Calculated properties

Task: estimate the optB88-vdW result for V2Os (space group P-3m1).
Answer: density of states within about 0.2 eV of the Fermi energy 0.597 states/eV per atom

Q: What does r2SCAN give for Ag3Al (space group P-6m2)?
A: The density of states within about 0.2 eV of the Fermi energy is 0.207 states/eV per atom, the ⟨vF⟩ is 10.88 10⁵ m/s, the GH is 37.18 GPa, the Hill-averaged Young's modulus is 99.86 GPa, the stiffness matrix element C11 is 154.1 GPa and the stiffness matrix element C12 is 80.53 GPa.

Task: estimate the PBEsol result for anatase TiO2 (space group I4_1/amd) ([100] axis strained uniaxially by +1.5%).
Answer: static relative permittivity 59
As measured, unstrained TiO2 (anatase, I41/amd) has a static permittivity of 31.

Q: What does LDA give for In3Ga2AlSb6 (space group P3m1)?
A: The E_form is -0.1 eV atom⁻¹.

Task: estimate the r2SCAN result for Zr4RuCu (space group Cmmm).
Answer: lattice constant a 4.627 Å, lattice parameter b 10.76 Å, cell length c 4.622 Å, calculated density 7.640 g/cc, average nearest-neighbor distance 2.832 Å and shortest Zr–X distance (X in the first shell) 2.829 Å

Task: estimate the r2SCAN+D3(BJ) result for Na2TlNbO4 (space group I-42m).
Answer: computed Eg 3.9 eV

Task: estimate the PBEsol+D3 result for AgTeF6 (space group Fm-3m) ((111)-plane biaxial strain: +2.4%, cell clamped out of plane).
Answer: computed Eg 0.0 eV

Task: estimate the r2SCAN result for NaGaAs (space group C2/m).
Answer: lowest zone-center optical phonon frequency (negative if imaginary) 84.68 cm^-1

Task: estimate the PET-OMat-S (machine-learned potential) result for PbSnSSe (space group P2/m) (-1.5% uniaxial strain along [100], other dimensions held).
Answer: lowest zone-center optical phonon frequency (negative if imaginary) -58.45 cm^-1

Task: estimate the r2SCAN result for ordered Sn0.25Si0.25Ge0.5 (space group P3m1) (at a pressure of 4.5 GPa).
Answer: lattice constant a 4.023 Å, cell length c 6.701 Å, calculated density 5.163 g/cc, average nearest-neighbor distance 2.450 Å, shortest Ge–X distance (X in the first shell) 2.419 Å and longest Ge bond length in the first coordination shell 2.530 Å

Task: estimate the PET-OMat-S (machine-learned potential) result for TiSi3Ge4 (space group Pm).
Answer: volume per atom 20 Å3/atom

Task: estimate the r2SCAN+rVV10 result for VP (space group Cmcm).
Answer: E_form -0.7 eV atom⁻¹
In experiments on VP (P63/mmc), the formation enthalpy is -255.2 kJ/mol (298 K).

Task: estimate the PBEsol result for YZn (space group Cmcm) (on the lattice of YAl).
Answer: lowest zone-center optical phonon frequency (negative if imaginary) 98.00 cm^-1

Task: estimate the r2SCAN result for ordered AlP0.25As0.75 (space group I-42m).
Answer: stiffness matrix element C13 58.76 GPa, stiffness matrix element C33 122.4 GPa, stiffness matrix element C44 60.69 GPa, Poisson's ratio (Voigt–Reuss–Hill average) 0.255, calculated Vickers hardness (empirical relation) 7.077 GPa and vL (polycrystal) 6.479 km s⁻¹

Task: estimate the r2SCAN+rVV10 result for Ag2CuSbTe4 (space group I-42m) ([100] axis strained uniaxially by +1%).
Answer: volume per atom 31 Å3/atom

Task: estimate the SCAN+rVV10 result for SrPdGe3 (space group Fmm2).
Answer: computed Eg 0.0 eV
In experiments on SrPdGe3 (BaNiSn3 type, I4mm), the band gap is 0 eV (a metal, no gap).

Q: What does AM05 give for Ca2HgF6 (space group Immm)?
A: The average electron effective mass is 0.70 m_0.

Task: estimate the LDA (VWN) result for HfTaSe2Te2 (space group P2/m).
Answer: computed Eg 0.0 eV

Q: What does r2SCAN give for Ag2Al3 (space group I4/mmm)?
A: The density of states within about 0.2 eV of the Fermi energy is 0.228 states/eV per atom, the orientationally averaged unscreened plasma frequency is 8.323 eV, the bare in-plane plasma frequency ωp,ab is 9.745 eV, the c-axis unscreened plasma energy is 4.232 eV, the (ρλ)_avg over directions is 10.15 10⁻¹⁶ Ω m² and the bulk resistivity × MFP, basal plane is 7.534 10⁻¹⁶ Ω m².

Task: estimate the r2SCAN+SOC result for Ti2Mg (space group Cmcm).
Answer: volume per atom 18 Å3/atom

Q: What does PET-OMAD-S (machine-learned potential) give for gamma-Ge3N4 (space group Fd-3m) ([001] axis strained uniaxially by -2%)?
A: The lowest zone-center optical phonon frequency (negative if imaginary) is 139.1 cm^-1.

Q: What does PET-MAD-S 1.6 (machine-learned potential) give for PbMg2ZnSe4 (space group Pm)?
A: The volume per atom is 27 Å3/atom.

Q: What does rVV10 give for ordered In0.75Ga0.25Se (space group R3m) ((0001) biaxial strain, ε = -1.5%) (remark: without LO-TO splitting)?
A: The highest optical phonon frequency at Γ is 248 cm^-1.

Q: What does r2SCAN-L give for CaF2-type CoSi2?
A: The density of states within about 0.2 eV of the Fermi energy is 0.346 states/eV per atom and the ⟨vF⟩ is 7.406 10⁵ m/s.

Q: What does PET-OMAD-S (machine-learned potential) give for InGa3Al2As6 (space group Pmm2)?
A: The Debye temperature from elastic wave velocities is 303.1 K.

Task: estimate the PBEsol result for ordered SrZn2Al0.5In0.5Si (space group C2) (remark: without LO-TO splitting).
Answer: highest optical phonon frequency at Γ 337 cm^-1

Task: estimate the MACE-MPA-0 (machine-learned potential) result for Mn6SSe2Te3 (space group Pm) (at the lattice parameters of Mg6SSe2Te3).
Answer: lowest zone-center optical phonon frequency (negative if imaginary) 37.86 cm^-1

Q: What does r2SCAN give for Hf3VCN3 (space group Pmmm) (remark: doubtful)?
A: The density of states within about 0.2 eV of the Fermi energy is 0.234 states/eV per atom and the maximum spin magnetic moment on a single atom is 2.171 μ_B.

Q: What does MS-B86bl give for TaPt (space group P4/nmm) ((100) biaxial strain, ε = -1.5%)?
A: The volume per atom is 16 Å3/atom.

Q: What does r2SCAN give for Pd4Pt2Ge3 (space group Amm2)?
A: The avg. distance from Pd to its 10 NNs is 2.786 Å.

Task: estimate the optB86b-vdW result for Mg3Pb4S7 (space group R-3m) ([0001] axis strained uniaxially by +1.5%).
Answer: computed Eg 0.0 eV

Q: What does PBEsol give for Sr2TeF2 (space group I4/mmm)?
A: The lowest zone-center optical phonon frequency (negative if imaginary) is 84.22 cm^-1, the Tr(κL)/3 at 300 K is 3.941 W m⁻¹ K⁻¹, the κph(300 K) perpendicular to the c axis is 4.491 W m⁻¹ K⁻¹ and the directionally averaged lattice thermal conductivity at 300 K without isotope scattering is 3.989 W m⁻¹ K⁻¹.